Simulation summary

Crystal, Symmetry, Functional, Remark, ΔH_f [eV atom⁻¹]
chalcopyrite AgAlS2, -, DFT-r2SCAN, -, -0.92
Pt3Co4Ge4, P3m1, DFT-r2SCAN, -, -0.14
Pb4CdSe2Te3, R3m, rSCAN, doubtful: it includes the strain energy of another functional's geometry, -0.40
ordered Sr0.2Ca0.8Ag, P4/mmm, PET-OMat-S (machine-learned potential), -, -0.31